Calculated properties

Fr2AsOCl4F (I4mm)
functional: HSE
computed band gap: 3.56 eV

Zn6HfO8 (Fm-3m)
functional: SevenNet-l3i5 (machine-learned potential)
bulk modulus: 139 GPa

Mg2In2S2Se3 (P-3m1)
functional: r²SCAN+D3(BJ)-ATM
formation energy: -1.13 eV per atom

Sr4BaS5 (I4/mmm)
functional: PET-MAD-S 1.6 (machine-learned potential)
shear modulus (Hill average): 33.27 GPa
Young's modulus (Hill average): 82.08 GPa
elastic constant C11: 93.40 GPa
elastic constant C12: 40.89 GPa
elastic constant C13: 19.66 GPa
elastic constant C33: 114.9 GPa

MgCd2HgSSe3 (Pm)
functional: r²SCAN+SOC
computed smallest direct gap: 0.859 eV

LuRhAu2 (P4/mmm), in the unit cell of ScRhAu2
functional: r²SCAN
remark: without LO-TO splitting
highest zone-center phonon frequency: 185 cm⁻¹

Eu3Zn2Ga (P4/mmm)
functional: r²SCAN
net magnetic moment: 3.54 μB per atom

Ti2TaVC2 (Cm)
functional: PET-OMat-S (machine-learned potential)
formation energy: -0.57 eV per atom

FePdPt2 (P4/mmm)
functional: rVV10
net magnetic moment: 1.07 μB per atom

FeIr2Rh (I-4m2), P = 4 GPa
functional: r²SCAN
remark: without LO-TO splitting
highest zone-center phonon frequency: 221 cm⁻¹

CaLuTeSe (R3m)
functional: r²SCAN
formation energy: -1.80 eV per atom

Ta3Rh (Pm-3n)
functional: MACE-MPA-0 (machine-learned potential)
volume: 16.9 Å³ per atom

SrLaO4 (Cm)
functional: GGA-PBEsol
remark: doubtful: the average over energy may be far from the value at the Fermi level itself, and can even change the other way
density of states within about 0.2 eV of the Fermi level: 1.115 states/eV per atom

YNiHgGe2 (I-4m2), biaxial ε_∥ = +1.5%, (001) plane
functional: GGA-PBEsol
density of states within about 0.2 eV of the Fermi level: 0.265 states/eV per atom
energy relative to the unstrained cell: 3.481 meV/atom
mean in-plane stress, positive in tension: 1.853 GPa

SrZn2O3 (Immm), -3% biaxial strain in the (001) plane
functional: MS1
computed band gap: 1.45 eV

FrHO (Cmc21)
functional: GGA-PBEsol
volume: 18.6 Å³ per atom

Ag3AuC4N4S4 (Pm)
functional: GGA-PBEsol
mean distance from Ag to its nearest neighbour: 2.129 Å
mean distance from Au to its nearest neighbour: 2.049 Å

Nb4CN3 (Pmm2)
functional: LAK
density of states within about 0.2 eV of the Fermi level: 0.428 states/eV per atom

Y4Au3Cd (P4/mmm), on the lattice of Y4Au3Zn
functional: r²SCAN
density of states within about 0.2 eV of the Fermi level: 0.548 states/eV per atom

Sr4SnSe5 (R-3m)
functional: r²SCAN
mean electron effective mass: 0.33 electron masses

Cs2NaLiS2 (P-4m2)
functional: rMGGAC
computed smallest direct gap: 3.392 eV

Sc2InAlN4 (C2/m), -2.4% uniaxial strain along [100]
functional: r²SCAN
energy relative to the unstrained cell: 7.936 meV/atom
uniaxial stress, positive in tension: -9.368 GPa

Pt2Mo-type VNi2 (Immm)
functional: r²SCAN
density of states within about 0.2 eV of the Fermi level: 0.819 states/eV per atom
mean Fermi velocity: 3.619 10⁵ m/s

Mg2Zn4Se4STe (P1)
functional: r²SCAN
computed smallest direct gap: 2.312 eV